Simulation summary

Compound, Space group, Case, experiment, Functional, Remark, Result
InP(0 0 1) slab, P4₂/mnm, 10.4 Å film, InP (F-43m): ionisation energy = 5.7 eV (photoemission threshold), GGA-PBEsol, -, ionization energy 5.11 eV
L10 VRh, -, -, -, r²SCAN, -, density of states within about 0.4 eV of the Fermi level 1.049 states/eV per atom
NiAs-type AlAs, -, -, -, HSE06, -, density of states within about 0.4 eV of the Fermi level 0.163 states/eV per atom
Hf2CSb, P63/mmc, "(11-20) surface, 6.8 Å film", -, r2SCAN+SOC, -, density of states within about 0.2 eV of the Fermi level 0.441 states/eV per atom
RbCN₄HO, P1̄, -, -, HSE06, -, theoretical widest gap near the Fermi level 5.224 eV; theoretical gap between filled and empty levels 5.224 eV
PtCuTe4, P2/m, -, -, vdW-DF-C09, -, density of states within about 0.4 eV of the Fermi level 0.507 states/eV per atom
Mg₂Cd₃S₄Te, R3m, "neutral magnesium self-interstitial, 40-atom cell", -, HSE06, -, theoretical widest gap near the Fermi level 1.776 eV; theoretical gap between filled and empty levels 0.000 eV
Ca₂RuSi₂, C2/m, "gallium atom occupying a silicon lattice site (3-fold site), 1 in 12", -, r²SCAN, -, lattice constant a 10.86 Å; lattice constant b 4.321 Å; lattice constant c 10.34 Å; mean distance from the doped site to its 3 nearest neighbours 2.506 Å; change in volume per atom 0.804 %
Zr₃Ti₃NbN₇, R3m, -, -, BEEF-vdW, -, density of states within about 0.4 eV of the Fermi level 0.415 states/eV per atom
SrPtZn, -, "(10-10) film, about 12 Å thick (on the ordered crystal's own axes), with La for the outermost Sr", -, r²SCAN, doubtful, density of states within about 0.2 eV of the Fermi level 0.424 states/eV per atom
MgAl₂O₄ spinel, -, "copper atom occupying a magnesium lattice site, 12.5% Cu", -, PBEsol+DMFT, -, largest lasting moment of a d shell in the paramagnet 0.944 μB; largest instantaneous moment of a d shell 0.974 μB
PtB, -, "slab cut parallel to the (112̄0) plane, about 9 Å thick, with Ag for the outermost Pt", -, r²SCAN, -, density of states within about 0.2 eV of the Fermi level 0.186 states/eV per atom